Simulation summary

manganese thallium arsenide MnTlAs (P4/mmm) by r²SCAN -> maximum magnetic moment on an individual atom 3.84 Bohr magnetons, J_s 0.00 T, magnitude of the spin polarisation P at the Fermi energy 0.0 %, min(E_non-FM) − E_FM -281 meV per magnetic atom
Hf3WCo2 intermetallic (P4/mmm) by r²SCAN -> maximum magnetic moment on an individual atom 1.36 Bohr magnetons, J_s 0.18 T, magnitude of the spin polarisation P at the Fermi energy 18 %, min(E_non-FM) − E_FM 6 meV per magnetic atom
Mn3Fe5Co8 (Pm-3m) by r²SCAN -> maximum magnetic moment on an individual atom 3.24 Bohr magnetons, J_s 2.35 T, magnitude of the spin polarisation P at the Fermi energy 65 %, min(E_non-FM) − E_FM 251 meV per magnetic atom
potassium palladium chromium fluoride KPdCrF6 (Imma) by r2SCAN+U -> maximum magnetic moment on an individual atom 2.37 Bohr magnetons, J_s 0.08 T, min(E_non-FM) − E_FM -35 meV per magnetic atom
FeNi5 intermetallic (C2/m) by r²SCAN -> maximum magnetic moment on an individual atom 3.11 Bohr magnetons, J_s 1.17 T, magnitude of the spin polarisation P at the Fermi energy 65 %, min(E_non-FM) − E_FM 68 meV per magnetic atom
PdGeTeO6 (P312) by HSE06 -> maximum magnetic moment on an individual atom 1.44 Bohr magnetons, J_s 0.00 T, min(E_non-FM) − E_FM -25 meV per magnetic atom
Fe3O4F (C2/c) by r²SCAN -> maximum magnetic moment on an individual atom 3.80 Bohr magnetons, J_s 0.00 T, min(E_non-FM) − E_FM -325 meV per magnetic atom
YbPt intermetallic (Pm-3m) by r²SCAN -> maximum magnetic moment on an individual atom 0.38 Bohr magnetons, J_s 0.11 T, magnitude of the spin polarisation P at the Fermi energy 83 %, min(E_non-FM) − E_FM 25 meV per magnetic atom
Mn7O12 (C2/m) by PBE -> maximum magnetic moment on an individual atom 3.52 Bohr magnetons, J_s 0.28 T, min(E_non-FM) − E_FM -123 meV per magnetic atom
Rb2Mn3Cl12 (P-4) by PBE -> maximum magnetic moment on an individual atom 3.36 Bohr magnetons, J_s 0.27 T, magnitude of the spin polarisation P at the Fermi energy 6 %, min(E_non-FM) − E_FM 5 meV per magnetic atom
UOs2B2 (I4/mmm) by r²SCAN -> maximum magnetic moment on an individual atom 2.01 Bohr magnetons, J_s 0.34 T, magnitude of the spin polarisation P at the Fermi energy 24 %, min(E_non-FM) − E_FM 89 meV per magnetic atom
VW4S8Cl2 (P-3m1) by r2SCAN+rVV10 -> maximum magnetic moment on an individual atom 2.27 Bohr magnetons, J_s 0.00 T, min(E_non-FM) − E_FM -297 meV per magnetic atom